Computed values

compound  symmetry  case  theory  E_vac − E_F [eV]
(110) tetragonal RhMn₂Ti₃ surface  No. 123  -  DFT-r2SCAN  4.39
(011̄8) rhombohedral BiLuO₂ surface  No. 166  -  DFT-r2SCAN  3.30
(001) tetragonal Hg₃Hf₅ surface  No. 123  -  DFT-r2SCAN  3.99
C15 CaPd2  Fd-3m  (331) surface  DFT-r2SCAN  3.25
(101̄) monoclinic ZnRhY₂ surface  No. 11  -  DFT-r2SCAN  3.30
Tc2Fe3Al4  P-3m1  (0001) surface  DFT-r2SCAN  4.37
(221) orthorhombic Ir₅Fe₃ surface  No. 65  -  DFT-r2SCAN  5.10
(110) cubic TiCu₃Se₄ surface  No. 215  -  DFT-r2SCAN  5.76
Th2Zn2In  Cmmm  (041) surface  DFT-r2SCAN  3.40
Ti12SnSb3  Pmmm  (114) surface  DFT-r2SCAN  3.64
(111) tetragonal Ti₃Ge₂ surface  No. 127  -  DFT-PBEsol  4.26
(202̄1) hexagonal ordered Hf₀.₂₅Zr₀.₇₅ surface  No. 194  -  DFT-r2SCAN  3.81
(100) tetragonal IrNiHf₄ surface  No. 97  -  DFT-r2SCAN  3.80
La2Pd3Ag4  Cmcm  (001) surface  DFT-r2SCAN  4.18
(221) tetragonal MnMo₂B₂ surface  No. 127  -  DFT-r2SCAN  4.45
(100) cubic Zn₃Nb₃N surface  No. 227  -  r2SCAN+rVV10  3.46
(201) triclinic Sc₇La₈CaO₂₄ surface  No. 2  -  DFT-r2SCAN  5.76
Zr2Se3  C2/m  (10-1) surface  DFT-r2SCAN  4.01
(0001) trigonal PrSiI surface  No. 164  -  r2SCAN+rVV10  4.45
(112̄0) trigonal Zr₉O₂N₄ surface  No. 165  -  DFT-r2SCAN  3.45
(010) orthorhombic Ir₂Si surface  No. 62  -  DFT (LDA)  5.40
(211) D03 W₃Ta surface  -  -  r2SCAN+rVV10  4.28
(105) tetragonal Ga₄ZnIr₅ surface  No. 123  -  DFT-r2SCAN  5.05
LaIr2As2  P4/nmm  (100) surface  r2SCAN+rVV10  3.99